Simulation summary

C11H17NO6 (space group P21)
functional: r²SCAN+rVV10 shifted to the HSE06 gap
n(0): 1.57
optical dielectric constant: 2.47
refractive index n (λ = 589 nm): 1.59
static electronic birefringence: 0.043
589 nm birefringence: 0.045
νd: 69

C11H9NO2 (space group P-1)
functional: r²SCAN+rVV10 shifted to the HSE06 gap
n(0): 2.03
optical dielectric constant: 4.10
refractive index n (λ = 589 nm): 2.38
static electronic birefringence: 1.050
589 nm birefringence: 1.769
photon energy at which the direct absorption coefficient reaches 1 μm⁻¹: 2.58 eV

InGdCl6 (space group C2)
functional: r²SCAN+rVV10 shifted to the HSE06 gap
n(0): 1.79
optical dielectric constant: 3.21
refractive index n (λ = 589 nm): 1.82
static electronic birefringence: 0.033
589 nm birefringence: 0.036
νd: 34

Li4Ba3P4 (space group Immm)
functional: r²SCAN shifted to the HSE06 gap
n(0): 2.77
optical dielectric constant: 7.66
refractive index n (λ = 589 nm): 3.10
static electronic birefringence: 0.062
589 nm birefringence: 0.207
photon energy at which the direct absorption coefficient reaches 1 μm⁻¹: 1.73 eV

BeRbCsBr4 (space group P21/m)
functional: r²SCAN+rVV10 shifted to the HSE06 gap
n(0): 1.72
optical dielectric constant: 2.97
refractive index n (λ = 589 nm): 1.75
static electronic birefringence: 0.004
589 nm birefringence: 0.004
νd: 41

tetragonal Tb2Ge2O7
functional: r²SCAN shifted to the HSE06 gap
n(0): 1.82
optical dielectric constant: 3.32
refractive index n (λ = 589 nm): 1.84
static electronic birefringence: 0.019
589 nm birefringence: 0.020
νd: 52

AgCeSrSe3 (space group Cmcm)
functional: r²SCAN+rVV10 shifted to the HSE06 gap
n(0): 2.38
optical dielectric constant: 5.66
refractive index n (λ = 589 nm): 2.49
static electronic birefringence: 0.038
589 nm birefringence: 0.043
photon energy at which the direct absorption coefficient reaches 1 μm⁻¹: 3.54 eV

CaScF5 (space group Immm)
functional: r²SCAN shifted to the HSE06 gap
n(0): 1.41
optical dielectric constant: 2.00
refractive index n (λ = 589 nm): 1.42
static electronic birefringence: 0.028
589 nm birefringence: 0.029
νd: 87